DFT results

compound & symmetry & system & method & result \\
\hline
cesium selenide (Cs$_2$Se) & P6$_3$/mmc, No. 194 & pressure: 0.5 GPa & GW (G0W0 from PBEsol) & theoretical VBM–CBM gap 3.3 eV \\
FeTaSe4 & P-6m2 & spins ferromagnetic & rVV10 & magnetic moment 0.3 μB/atom \\